DFT results

We ran MACE-MPA-0 (machine-learned potential) on PbBe3TeSSe2 (Cm) and found that its G_Hill is 15.25 GPa, its Hill-averaged Young's modulus is 41.85 GPa, its isotropic Poisson ratio (VRH) is 0.372, its longitudinal wave velocity of the polycrystalline aggregate is 3.806 km/s, its polycrystalline transverse sound velocity is 1.719 km/s and its Debye temperature from elastic wave velocities is 205.4 K.